Computed values

Q: What does RPBE give for the bound vacancy–boron pair in cubic Fe in Im-3m, #229 (ferromagnetic state, B–Fe coordination number 14)?
A: The d_min(B-Fe) is 2.39 Å and the off-centre distance of boron from the closest ideal iron site (vacated) is 0.00 Å.